Compound; Case; Method; Remark; Result
flat, adsorbate-free Si-terminated (110) surface of B20-RhSi; termination whose top layer sits 0.61 Å above the next (Rh/Si) layer, primitive surface unit cell; LAK + Boltzmann transport; "the same calculation in r2SCAN missed its lab check on pure metals; leaves out conduction by topological surface states"; "1 - p (0 for a specular surface) 0.143; excess resistivity × film thickness per surface, thick-film limit, mean over current directions 20.92 μΩ cm nm; Δρ·d per surface, thick-film limit, I ∥ [001] 19.05 μΩ cm nm; Δρ·d per surface, thick-film limit, I ∥ [1-10] 22.79 μΩ cm nm; non-specularity 1 − p of electron scattering, unrelaxed geometry (0 if specular) 0.138; slope of film resistivity versus inverse thickness per surface, thick-film limit, if surface scattering were fully diffuse 146.06 μΩ cm nm"
Al-terminated θ-CuAl2(110) under a thin melt-quenched SiO2 layer deposited with about 4 extra O atoms per nm²; layer of 43 atoms per nm², mean of 2 samples, cut with its top layer 1.35 Å above the next (Al) layer, termination variant 1, 163 Å² surface cell; LAK + Boltzmann transport; "the same calculation in r2SCAN missed its lab check on pure metals; a learned potential made the layer"; "1 - p (0 for a specular surface) 0.748; excess resistivity × film thickness per surface, thick-film limit, mean over current directions 10.05 μΩ cm nm; Δρ·d per surface, thick-film limit, I ∥ [001] 9.12 μΩ cm nm; Δρ·d per surface, thick-film limit, I ∥ [1-10] 10.99 μΩ cm nm"
MnP-type PdSi(010) with 8.0 O atoms per nm², deposited at random and annealed; mean of 2 samples, 137 Å² surface cell; r2SCAN + Boltzmann transport; this method missed its lab check on pure metals; "1 - p (0 for a specular surface) 0.886; excess resistivity × film thickness per surface, thick-film limit, mean over current directions 20.37 μΩ cm nm; Δρ·d per surface, thick-film limit, I ∥ [100] 15.07 μΩ cm nm; Δρ·d per surface, thick-film limit, I ∥ [001] 25.68 μΩ cm nm"
rough (110) surface of CsCl-type RhAl with 0.5 ML of self-adatoms on random lattice sites; configurational average (2 samples), supercell area A = 100 Å²; r2SCAN + Boltzmann transport; "this method missed its lab check on pure metals; a wider cell would probably scatter more"; "1 - p (0 for a specular surface) 0.554; excess resistivity × film thickness per surface, thick-film limit, mean over current directions 15.66 μΩ cm nm; Δρ·d per surface, thick-film limit, I ∥ [001] 21.79 μΩ cm nm; Δρ·d per surface, thick-film limit, I ∥ [1-10] 9.49 μΩ cm nm"
CsCl-type RuAl(110) with a thin melt-quenched TaN cap; 44 atoms/nm² layer, averaged over 2 samples, 101 Å² surface cell; PBEsol + Boltzmann transport; "the same calculation in r2SCAN missed its lab check on pure metals; a learned potential made the layer"; "1 - p (0 for a specular surface) 0.666; excess resistivity × film thickness per surface, thick-film limit, mean over current directions 7.24 μΩ cm nm; Δρ·d per surface, thick-film limit, I ∥ [001] 3.35 μΩ cm nm; Δρ·d per surface, thick-film limit, I ∥ [1-10] 11.13 μΩ cm nm"
CsCl-type OsAl(110) with one F adatom per surface cell; 102 Å² surface supercell; r2SCAN + Boltzmann transport; "this method missed its lab check on pure metals; the bare face reconstructs in this cell"; "1 - p (0 for a specular surface) 0.755; excess resistivity × film thickness per surface, thick-film limit, mean over current directions 8.27 μΩ cm nm; Δρ·d per surface, thick-film limit, I ∥ [001] 4.39 μΩ cm nm; Δρ·d per surface, thick-film limit, I ∥ [1-10] 12.14 μΩ cm nm; diffuse scattering cross section per defect 18.0 Å²; added resistivity × thickness versus the clean surface, scaled to one defect per nm² 1.97 μΩ cm nm"
Al-terminated CsCl-type NiAl(100) with one adsorbed F atom per cell; 131 Å² surface cell; r2SCAN + Boltzmann transport; this method missed its lab check on pure metals; "1 - p (0 for a specular surface) 0.062; Δρ·d per surface, thick-film limit 0.71 μΩ cm nm; diffuse scattering cross section per defect 5.2 Å²; added resistivity × thickness versus the clean surface, scaled to one defect per nm² 0.59 μΩ cm nm"
fcc Rh(111) with 14.0 O atoms per nm², deposited at random and annealed; mean of 2 samples, 100 Å² surface cell; r2SCAN + Boltzmann transport; "this method missed its lab check; some of the deposited atoms didn't stay"; "1 - p (0 for a specular surface) 0.880; Δρ·d per surface, thick-film limit 4.56 μΩ cm nm"
CsCl-type IrAl(110) exposed to 7.9 oxygen atoms per nm², deposited randomly, post-deposition annealed; configurational average (2 samples), supercell area A = 101 Å²; PBEsol + Boltzmann transport; "the same calculation in r2SCAN missed its lab check on pure metals; a wider cell would probably scatter more"; "1 - p (0 for a specular surface) 0.442; excess resistivity × film thickness per surface, thick-film limit, mean over current directions 18.06 μΩ cm nm; Δρ·d per surface, thick-film limit, I ∥ [001] 12.54 μΩ cm nm; Δρ·d per surface, thick-film limit, I ∥ [1-10] 23.40 μΩ cm nm"
bcc W(100) after random deposition of 8.1 H atoms/nm² and subsequent annealing; configurational average (2 samples), supercell area A = 161 Å²; PBEsol+SOC + Boltzmann transport; "the same calculation in r2SCAN missed its lab check; the bare face reconstructs in this cell"; "1 - p (0 for a specular surface) 0.742; Δρ·d per surface, thick-film limit 15.00 μΩ cm nm"
I4/mmm Pt2Si(112) with one adsorbed F atom per cell; 137 Å² surface supercell; LAK + Boltzmann transport; the same calculation in r2SCAN missed its lab check on pure metals; "1 - p (0 for a specular surface) 0.797; excess resistivity × film thickness per surface, thick-film limit, mean over current directions 23.87 μΩ cm nm; Δρ·d per surface, thick-film limit, I ∥ [11-1] 21.12 μΩ cm nm; Δρ·d per surface, thick-film limit, I ∥ [1-10] 26.59 μΩ cm nm; diffuse scattering cross section per defect -0.5 Å²; added resistivity × thickness versus the clean surface, scaled to one defect per nm² -0.15 μΩ cm nm"
C54 TiSi2(001) with one adsorbed Cl atom per cell; 157 Å² surface cell, with a the shortest axis and c the longest; r2SCAN + Boltzmann transport; "this method missed its lab check on pure metals; the bare face reconstructs in this cell"; "1 - p (0 for a specular surface) 0.465; excess resistivity × film thickness per surface, thick-film limit, mean over current directions 7.63 μΩ cm nm; Δρ·d per surface, thick-film limit, I ∥ [100] 7.57 μΩ cm nm; Δρ·d per surface, thick-film limit, I ∥ [010] 7.70 μΩ cm nm; diffuse scattering cross section per defect 31.7 Å²; added resistivity × thickness versus the clean surface, scaled to one defect per nm² 5.21 μΩ cm nm"